{"compound": "a-HfO₂ slab with 6.7 surface OH per nm²", "system": "reaction O-H* + InMe3 → O-InMe2* + CH4 (InMe3 = trimethylindium) at a full inhibitor layer of (dimethylamino)trimethylsilane (bound by SiMe3(NMe2) + H* → SiC3H9* + C2H7N; 2.5 per nm²), 1.19 nm² cell", "method": "HSE06-D3(BJ)//r²SCAN+rVV10", "remark": "not checked against measurements; one patch of a glass that a learned potential made", "transition-state level, with the zero of energy at the separated reactants [eV]": -0.21, "energy barrier with respect to the adsorbed state [eV]": 0.61, "inhibitor-induced shift in transition-state energy (inhibited minus uninhibited surface, each at its best site) [eV]": 0.62, "reaction energy with the products still adsorbed, referenced to the separated reactants [eV]": -1.01, "net reaction energy with reactants and products at infinite separation [eV]": -1.82}
{"compound": "TiN (100), bare", "system": "MoO2Cl2 adsorbed on a full inhibitor layer of butylamine (bound by BuNH2 → C4H10N* + ½ H2; 5.6 per nm²), less one molecule per cell,, 1.78 nm² cell", "method": "r²SCAN+rVV10", "remark": "not checked against measurements", "molecular adsorption energy (negative if bound) [eV]": -4.92}